## ZrTiS4Br4 [C2]
rev-vdW-DF2 results
remark: without LO-TO splitting
top zone-centre optical mode: 544 cm-1

## SnLi2O3 [Cmc2_1]
r²SCAN results
mean atomic volume: 11.9 Å^3/atom

## MgLiKS2 [I-4m2]
LDA results
hole eff. mass (directional harmonic avg.): 1.052 m_0

## In2Ga3AlN6 [P3m1]
GGA-PBEsol results
remark: without LO-TO splitting
top zone-centre optical mode: 780 cm-1